Calculated properties

[r2SCAN meta-GGA] CFe3Ge in Cmcm: mean Bader charge (Fe) = 0.54 e, mean Bader charge (Ge) = -0.37 e, mean Bader charge (C) = -1.25 e
[r2SCAN meta-GGA] lanthanum platinum tin silicide La2Pt4SnSi3 in P-4m2: volume = 19.4 Å³/atom
[r2SCAN+rVV10] K2NaH2IO6·4H2O in P-1: gap slope with pressure = 67.9 meV/GPa, theoretical gap slope with log volume = -2.20 eV, theoretical least direct gap slope with log volume = -2.20 eV, hydrostatic bulk modulus = 32.5 GPa
[r2SCAN meta-GGA] Cu3Se4 in C2/m: shear modulus = 17.7 GPa, Young's modulus = 49.4 GPa, Poisson ratio = 0.39, density = 6.45 g/cm³, hydrostatic bulk modulus = 75.7 GPa, universal anisotropy index = 2.7
[r2SCAN+U] ZnMo2O4 in P1: volume = 11.9 Å³/atom
[r2SCAN meta-GGA] zinc tin tantalum oxide Zn2SnTa2O8 in C2/c: density = 7.48 g/cm³
[r2SCAN+U] silver nickel fluoride Ag7NiF12 in R-3: log moment slope with log volume = 0.05, hydrostatic bulk modulus = 22.5 GPa
[r2SCAN meta-GGA] calcium ruthenium iridium germanide CaRuIrGe2 in I-4m2: elastic constant (C11) = 229 GPa, elastic constant (C12) = 84.1 GPa, elastic constant (C13) = 78.4 GPa, elastic constant (C33) = 175 GPa, elastic constant (C44) = 55.4 GPa, elastic constant (C66) = 94.7 GPa
[HSE06 hybrid DFT] GdHSe in P-6m2: theoretical least direct gap = 2.88 eV
[r2SCAN meta-GGA] intermetallic Ag7Zn3Ga2 in Fmmm: absorption of a small sphere in water (400 to 700 nm) = 11 μm²/μm³, absorption of a small sphere in water (700 to 1350 nm) = 2.0 μm²/μm³
[r2SCAN meta-GGA] intermetallic CoPt5 in P4/mmm: net moment = 0.63 μB/atom
[r2SCAN meta-GGA] yttrium hafnium zirconium phosphide YHfZr2P4 in P2/m: unscreened plasma energy of free electrons = 5.11 eV, least unscreened plasma energy over polarisations = 4.92 eV, lowest plasmon = 18.42 eV, sunlight absorbed by an opaque piece = 46 %, daylight through a 10 nm film = 46 %, width of hyperbolic range = 0.00 eV